Simulation summary

Compound; Space group; Case; Method; Remark; Common logarithm of the equilibrium pair formation constant at 100 °C (pairs over the product of unbound solutes, each normalised per host atom, at infinite dilution); Common logarithm of the equilibrium pair formation constant at 400 °C (pairs over the product of unbound solutes, each normalised per host atom, at infinite dilution)
Cu; Fm-3m; substitutional Mn-S pair (both on Cu sites), periodic simulation cell of 108 sites; r²SCAN; "not checked against measurements; only an order of magnitude, with no vibrational entropy"; 2.6; 2.0
Rh; Fm-3m; pair of substitutional titanium (replacing rhodium) and interstitial nitrogen atoms, periodic simulation cell of 108 sites; r²SCAN; "not checked against measurements; the interaction reaches far, so further shells and periodic images may matter; only an order of magnitude, with no vibrational entropy"; 5.9; 3.6
Mo; Im-3m; substitutional Cl-Cl pair on Mo sites, periodic simulation cell of 108 sites; r²SCAN; "not checked against measurements; the two sharing one site, which wasn't tried, may be lower; only an order of magnitude, with no vibrational entropy"; 15.0; 8.4
Ru; P63/mmc; pair of substitutional tungsten (replacing ruthenium) and interstitial carbon atoms, periodic simulation cell of 96 sites; RPBE on rescaled r2SCAN geometries; "not checked against measurements; may not be converged with the k-mesh; only an order of magnitude, with no vibrational entropy"; 2.6; 1.9
NiAl; Pm-3m; off-center F_Ni paired with off-center O_Ni, structure type: CsCl, supercell size: 108 sites; r²SCAN; "not checked against measurements; may include binding to the vacancies beside the guests; the two sharing one site, which wasn't tried, may be lower; the interaction reaches far, so further shells and periodic images may matter; only an order of magnitude, with no vibrational entropy"; 15.7; 8.7
W; Im-3m; O_i–O_i defect pair, periodic simulation cell of 108 sites; PBEsol on rescaled r2SCAN geometries; "not checked against measurements; the interaction reaches far, so further shells and periodic images may matter; only an order of magnitude, with no vibrational entropy"; 16.7; 9.2